Simulation summary

Compound  Space group  System  Functional  Remark  Result
the aqueous cleavage of the Si-O bond of Si(CH3)2F-OSiH3 (a cluster model of a low-k organosilicate) by H3PO4  -  3 further explicit waters, etchant at 1 mol/L, associative path  LC-ωPBE-D3(BJ)/SMD//B3LYP-D4  this method missed its lab check  Gibbs energy of the reactant complex relative to the separated reactants (25 °C) 28.2 kJ/mol; Gibbs energy of the intermediate relative to the separated reactants (adduct, 25 °C) 76.9 kJ/mol; Gibbs energy of the second transition state relative to the separated reactants (Si-O breaks and 3 H transfers, 25 °C) 86.0 kJ/mol; Gibbs energy of the product complex relative to the separated reactants (25 °C) 23.0 kJ/mol
reaction RhH(PF3)4(g) + Al(CH3)3(g) → RhAl(s) + 4 PF3(g) + C2H6(g) + CH4(g)  -  -  r2SCAN+rVV10//rev-vdW-DF2  this method missed its lab check, putting depositions too far uphill  electronic reaction energy -0.91 eV; reaction free energy with each gas at 1 bar (200 °C) -3.50 eV; reaction free energy with each gas at 1 bar (300 °C) -4.01 eV; reaction free energy with each gas at 1 bar (400 °C) -4.51 eV
freestanding (001) film of orthorhombic TiO2 (brookite, space group Pbca) with a thickness of 6 cation layers  -  hkl in the 9.2 × 5.4 × 5.1 Å cell setting, 5 H2O/50 Å² adsorbed on each face  r2SCAN+rVV10  not checked against measurements; some molecules are loosely bound and turn easily; sensitive to the arrangement of H  change from the bulk in the spacing between cation layers 1 and 2 (counted from the face with the higher vacuum level) -0.4 %; change from the bulk in the spacing between cation layers 2 and 3 (counted from the face with the higher vacuum level) 0.0 %; change from the bulk in the spacing between cation layers 3 and 4 (counted from the face with the higher vacuum level) -0.3 %; change from the bulk in the spacing between cation layers 4 and 5 (counted from the face with the higher vacuum level) 0.5 %; change from the bulk in the spacing between cation layers 5 and 6 (counted from the face with the higher vacuum level) -0.6 %
Mo  Im-3m, No. 229  sulfur on the molybdenum sublattice at the γus configuration for (110) slip by 1/2[1-11]  r²SCAN  not checked against measurements; the reference site may not be converged  segregation energy (on the site nearest the fault plane, negative if bound) -1.257 eV; change in the fault energy per 1% of sites (estimated for a dilute random solution) -68.4 mJ/m²
RuO3F → RuO3 + F (gas phase)  -  -  r2SCAN-D4//ωB97X-D3(BJ)  not checked against measurements  bond dissociation energy at 0 K 3.52 eV
HfCp2Cl2 adsorbed on bare RuO2(110)  -  non-dissociative adsorption, θ = 0.85 nm⁻²  r2SCAN+rVV10  the slab's magnetism is unchecked; the slab's magnetism is probably much exaggerated; at best metastable, as a reacted form is lower in r2SCAN+rVV10  shortest bond from adsorbate Cl to surface Ru 2.55 Å; largest change in Hf-Cl bond length on adsorption 0.048 Å; largest change in Hf-C bond length on adsorption -0.028 Å
reaction Ti(CH3CH(CH3)O)2(NH3)* → Ti(CH3CH(CH3)O)2(NH2)* + H* on N/Ti-terminated TiN(100)  -  -  optB88-vdW//rev-vdW-DF2  this method puts whole depositions too far uphill  reaction energy (each species adsorbed separately) -0.40 eV
a-In–Ga–Zn–O with cation ratio In:Ga:Zn = 2:1:1  -  O atom (bonded to 2 In, 1 Ga and 1 Zn at 1.89 to 2.43 Å), pristine, quenched model 2  HSE06 on r2SCAN geometries  such values missed their lab check; a learned potential made the glass  quadrupole coupling C_Q of ¹⁷O -2.10 MHz
neutral aqueous hydrolysis of Si(OSiH3)2(OCH3)–OSiH3 (a cluster mimicking SiO2) at the Si–O bond  -  associative pathway in pure water, 3 extra explicit H2O  ωB97M-V/C-PCM//B3LYP-D4  this method missed its lab check  Gibbs energy barrier at 25 °C (largest rise from the reactants or any minimum reached first) 91.8 kJ/mol; log10 of the Eyring rate per bond in s⁻¹ (25 °C, in pure water) -3.3
HfMo2  P63/mmc  r2SCAN structure  r²SCAN  -  ballistic conductance per area (across the (0001) plane) 0.420 ×10¹⁵ S/m²; ballistic conductance per area (across the (10-10) plane) 0.499 ×10¹⁵ S/m²; ballistic conductance per area (across the (11-20) plane) 0.504 ×10¹⁵ S/m²; ballistic conductance per area (across the (10-11) plane) 0.508 ×10¹⁵ S/m²
the gas-phase dissociation SF5Br⁻ → SF5⁻ + Br  -  -  ωB97M-V//ωB97X-D3(BJ)  not checked against measurements  dissociation energy at 0 K 0.67 eV
FSG (SiOF) with 7 at.% F (modeled as Si36F8O68)  -  reaction Si-O + HF → Si-F + H-O of one molecule with one Si-O bond, at one 1.63 Å bond picked for a low product, with the attacked Si bonded to 4 O, and the leaving O to 2 Si at an angle of 123° to the bond, before the molecule comes  r2SCAN+rVV10  the glass is a bond-switching model  Bader charge of the attacked Si 3.26 e; Bader charge of the leaving O -1.63 e
the gas-phase ligand exchange MoCl5 + BH3 → MoHCl4 + BH2Cl  -  -  r2SCAN-D4//ωB97X-D3(BJ)  not checked against measurements  reaction enthalpy at 298 K -32.8 kJ/mol
amorphous In-Ga oxide (In:Ga = 1:2)  -  O atom (neighbours Ga at 1.96 Å (which has 5 O), Ga at 2.02 Å (5 O), In at 2.14 Å (5 O), Ga at 2.24 Å (6 O)), defect-free, quenched sample 1  r²SCAN  not checked against measurements; a learned potential made the glass  initial-state O 1s binding-energy shift (relative to its element's mean in the defect-free film) 0.58 eV
O-precovered Ru(0001) (0.25 ML, hcp sites, 2×2)  -  O atom (bonded to C, and to Ru of the surface) of intact adsorbed HCOOH, θ = 0.99 nm⁻²  PBEsol ΔSCF on r2SCAN+rVV10 geometries  -  core-level O 1s binding energy (from the Fermi level, calibrated to one measured line) 532.23 eV
the reaction HI* → H* + I* on Si-terminated tetragonal MoSi2(112) precovered with 14.5 O per nm²  -  1.24 nm² cell  r2SCAN+rVV10//rev-vdW-DF2  the same calculation in rev-vdW-DF2 missed its lab check on clean surfaces' barriers; the layer has a lower arrangement that the search missed; the surface itself rearranges; may include a further rebuilding of the surface; any barrier to entering the layer is left out  energy of the transition state relative to the gas-phase reactant -0.58 eV
(31-42) TB in WC (WC type)  -  -  PBEsol  not checked against measurements  grain boundary energy 3.833 J/m²
electron-induced heterolytic cleavage RhCl2Br → RhCl2⁺ + Br⁻ in the gas phase  -  -  PBE0-D3(BJ)//ωB97X-D3(BJ)  not checked against measurements; a ground state's spin is unsure  thermochemical threshold energy at 0 K 8.32 eV
Si(111) capped by a monolayer of H, one on each topmost Si  -  etch step H2O2(g) → H2O (near the surface, with no covalent bond to it) + O (on a further Si and a further H), with the surface's Si-H parted (the first reaction of H2O2 near the Si-H end group's bond of (*Si)3SiH), 1.15 nm² supercell  HSE06-D3(BJ)//r2SCAN+rVV10  not checked against measurements  adsorption energy before reaction (negative if bound) -0.17 eV; reaction energy (from the separated reactants to the product) -4.47 eV
the reaction AlH(CH3)2Cl* + TiCl3* → Ti(CH3)Cl3* + AlH(CH3)Cl* on Al-terminated γ-TiAl(110)  -  -  rev-vdW-DF2  -  Al-C distance in the transition state (breaking bond) 2.24 Å; C-Ti distance in the transition state (forming bond) 3.04 Å; magnitude of the transition state's imaginary frequency (rigid slab) 110 cm-1; net Bader charge on the adsorbate in the transition state -2.73 e; zero-point correction to the forward barrier 0.03 eV
atomic carbon adsorbed on Al3Sc(111) exposing both Al and Sc atoms  -  -  r2SCAN+rVV10//rev-vdW-DF2  the same calculation in rev-vdW-DF2 missed its lab check; an adsorbed atom has sunk below the surface  formation energy (against CH4(g) and H2(g)) 1.51 eV
gaseous VO(NH2)3  -  name: triamidooxovanadium  ωB97M-V//ωB97X-D3(BJ)  not checked against measurements  vertical ionization energy 8.93 eV; adiabatic ionization energy 8.52 eV
m-phase ZrO2 (P21/c) with a tellurium content of 6.25% of all cations  -  fully relaxed Zr30Te2O64 supercell, one special quasi-random structure  r2SCAN+rVV10  not checked against measurements  energy relative to the polar Pca21 phase -34.5 meV per formula unit
amorphous WO3 with 4.1 OH per nm² (a model of tungsten's native oxide) versus amorphous SiO2 with 4.1 OH per nm²  -  initial uptake of MoCl5 with no inhibitor, precursor at 10 Pa  transition-state theory on rev-vdW-DF2//r2SCAN+rVV10 (no better than guessing on published processes)  this method missed its lab check on sticking probabilities; first steps on ideal surfaces, not a film's selectivity; one patch of a glass that a learned potential made; the limits are for a further step that takes 1 s or no time; the slab has a lower form; this approach missed its lab check on selectivity; uptake on SiO2 may be too low; uptake on oxidised W may be too low  lower limit of log10 of the uptake rate on oxidised W over that on SiO2 (250 °C) -2.3; lower limit of log10 of the uptake rate on oxidised W over that on SiO2 (400 °C) -1.6; lower limit of log10 of the uptake rate on oxidised W over that on SiO2 (550 °C) -1.3; upper limit of log10 of the uptake rate on oxidised W over that on SiO2 (250 °C) 1.5; upper limit of log10 of the uptake rate on oxidised W over that on SiO2 (400 °C) 1.4; upper limit of log10 of the uptake rate on oxidised W over that on SiO2 (550 °C) 1.2